DFT results

bare Co(0001), Al atom (in C4H10Al; bonded to 2 C, and to 3 Co of the surface) of reacted AlEt3 (split into C4H10Al (on Co) and C2H5 (on Co)), coverage 1.19 per nm²
functional: r²SCAN+rVV10
remark: other products may be lower
smallest bond length d(Al–C): 1.98 angstrom
longest Al–C bond length: 2.03 angstrom
closest Al–Co contact distance to the surface: 2.49 angstrom
maximum Al–Co bond distance to the substrate: 2.50 angstrom
vertical distance above the highest heavy atom of the adsorbate-free surface: 2.1 angstrom

hydroxylated α-Al<sub>2</sub>O<sub>3</sub>(0001) slab carrying 15.3 bridging OH groups per square nanometer of surface, Al atom (in C3H9Al, which has no bond to the surface; bonded to 3 C) of the adsorbed product of the step O-SiMe3* + Al2Me6 → O-Al2Me5* + SiMe4 (earlier: SiMe3(NMe2) binds at O-H and loses NMe2 as HNMe2), coverage 0.73 × 10¹⁴ cm⁻²
functional: r²SCAN+rVV10
remark: the product may have lower forms
smallest bond length d(Al–C): 1.96 angstrom
longest Al–C bond length: 1.98 angstrom
vertical distance above the highest heavy atom of the adsorbate-free surface: 3.9 angstrom

hydroxylated monoclinic HfO<sub>2</sub> (-111) facet with 2.3 terminal OH and 2.3 μ-OH groups per nm², Al atom (in C4H10Al; bonded to 2 C, and to 2 O of the surface) of the adsorbed product of the step O-H* + AlEt3 → O-AlEt2* + C2H6, coverage 0.76 × 10¹⁴ cm⁻²
functional: r²SCAN+rVV10
remark: the product may have lower forms
smallest bond length d(Al–C): 1.97 angstrom
longest Al–C bond length: 2.01 angstrom
closest Al–O contact distance to the surface: 1.78 angstrom
maximum Al–O bond distance to the substrate: 1.84 angstrom
vertical distance above the highest heavy atom of the adsorbate-free surface: 0.8 angstrom

clean amorphous InGaZnO<sub>4</sub> surface, Al atom (in C2H6Al; bonded to 2 C, and to 2 O of the surface) of reacted AlMe3 (split into C2H6Al (on O and Zn) and CH3 (on In)), coverage 0.86 × 10¹⁴ cm⁻²
functional: r²SCAN+rVV10
remark: one small patch, and a learned potential made the glass; other products may be lower
smallest bond length d(Al–C): 1.95 angstrom
longest Al–C bond length: 2.09 angstrom
closest Al–O contact distance to the surface: 1.80 angstrom
maximum Al–O bond distance to the substrate: 1.81 angstrom
vertical distance above the highest heavy atom of the adsorbate-free surface: -0.1 angstrom

amorphous Si<sub>3</sub>N<sub>4</sub> with NH<sub>2</sub> and NH surface densities of 4.3 and 4.3 nm⁻², respectively, Al atom (bonded to 2 C and Cl, and to N of the surface) of intact adsorbed AlMe2Cl, coverage 0.86 × 10¹⁴ cm⁻²
functional: r²SCAN+rVV10
remark: one small patch, and a learned potential made the glass; the surface is metastable, as it has a lower form
smallest bond length d(Al–C): 1.96 angstrom
longest Al–C bond length: 1.97 angstrom
Al–Cl bond length: 2.22 angstrom
Al–N bond length to the surface: 1.97 angstrom
vertical distance above the highest heavy atom of the adsorbate-free surface: 0.9 angstrom

bare Ir(111) slab, Al atom (bonded to 2 C and Cl, and to 3 Ir of the surface) of intact adsorbed AlMe2Cl, coverage 0.98 × 10¹⁴ cm⁻²
functional: r²SCAN+rVV10
remark: partly dissociated, with a bond stretched by over 18%
smallest bond length d(Al–C): 1.94 angstrom
longest Al–C bond length: 2.30 angstrom
Al–Cl bond length: 2.27 angstrom
closest Al–Ir contact distance to the surface: 2.46 angstrom
maximum Al–Ir bond distance to the substrate: 2.94 angstrom
vertical distance above the highest heavy atom of the adsorbate-free surface: 2.1 angstrom

Si(100)-p(2×2) (clean, buckled dimers), Al atom (bonded to 3 C, and to Si of the surface) of intact adsorbed AlEt3, coverage 0.85 × 10¹⁴ cm⁻²
functional: r²SCAN+rVV10
remark: at best metastable, as a reacted form is lower
smallest bond length d(Al–C): 1.99 angstrom
longest Al–C bond length: 2.03 angstrom
Al–Si bond length to the surface: 2.56 angstrom
vertical distance above the highest heavy atom of the adsorbate-free surface: 2.3 angstrom

bare RuAl (110) substrate, Al atom (bonded to 3 C, and to 2 Ru and Al of the surface) of intact adsorbed AlEt3, coverage 1.00 × 10¹⁴ cm⁻²
functional: r²SCAN+rVV10
smallest bond length d(Al–C): 2.00 angstrom
longest Al–C bond length: 2.20 angstrom
closest Al–Ru contact distance to the surface: 2.50 angstrom
maximum Al–Ru bond distance to the substrate: 2.67 angstrom
Al–Al_surf bond length: 2.69 angstrom
vertical distance above the highest heavy atom of the adsorbate-free surface: 2.1 angstrom

amorphous Ta<sub>2</sub>O<sub>5</sub> with a surface OH density of 4.7 nm⁻², Al atom (in C2H6Al; bonded to 2 C, and to 2 O of the surface) of the adsorbed product of the step O-H* + AlMe3 → O-AlMe2* + CH4, coverage 0.79 × 10¹⁴ cm⁻²
functional: r²SCAN+rVV10
remark: one small patch, and a learned potential made the glass; the surface is metastable, as it has a lower form; the product may have lower forms
smallest bond length d(Al–C): 1.96 angstrom
longest Al–C bond length: 1.97 angstrom
closest Al–O contact distance to the surface: 1.81 angstrom
maximum Al–O bond distance to the substrate: 1.88 angstrom
vertical distance above the highest heavy atom of the adsorbate-free surface: -0.6 angstrom

bare Mo(110) slab, Al atom (in C2H6Al; bonded to 2 C, and to 3 Mo of the surface) of reacted AlMe2Cl (split into C2H6Al (on Mo) and Cl (on Mo)), coverage 0.89 × 10¹⁴ cm⁻²
functional: r²SCAN+rVV10
remark: other products may be lower
smallest bond length d(Al–C): 1.96 angstrom
longest Al–C bond length: 2.06 angstrom
closest Al–Mo contact distance to the surface: 2.65 angstrom
maximum Al–Mo bond distance to the substrate: 2.92 angstrom
vertical distance above the highest heavy atom of the adsorbate-free surface: 2.2 angstrom

AlN(10-10), with one NH2 on each top Al and one H on each top N, Al atom (in C4H10Al; bonded to 2 C, and to 2 N of the surface) of the adsorbed product of the step N-H* + AlEt3 → N-AlEt2* + C2H6, coverage 1.08 per nm²
functional: r²SCAN+rVV10
remark: the product may have lower forms
smallest bond length d(Al–C): 2.01 angstrom
longest Al–C bond length: 2.02 angstrom
Al–N bond length to the surface: 1.96 angstrom
vertical distance above the highest heavy atom of the adsorbate-free surface: 0.2 angstrom

α-cristobalite SiO<sub>2</sub>(101) with OSiMe3 and OH coverages of 2.4 and 2.4 nm⁻², Al atom (bonded to 3 C, and to O of the surface) of intact adsorbed AlMe3, coverage 0.61 × 10¹⁴ cm⁻²
functional: r²SCAN+rVV10
remark: one of several forms of this termination
smallest bond length d(Al–C): 1.96 angstrom
longest Al–C bond length: 1.99 angstrom
Al–O bond length to the surface: 2.01 angstrom
vertical distance above the highest heavy atom of the adsorbate-free surface: -1.6 angstrom